Computed values

Compound & Symmetry & System & Functional & Result \\
\hline
tetragonal Bi$_{2}$O$_{2}$S & #139 & - & r2SCAN+D4 & calculated band gap E$_{g}$ 1.2 eV \\
trigonal In$_{3}$B$_{3}$P$_{5}$As & #156 & [0001] axis strained uniaxially by -1% & MACE-MPA-0 (machine-learned potential) & mean atomic volume 19 Å3/atom \\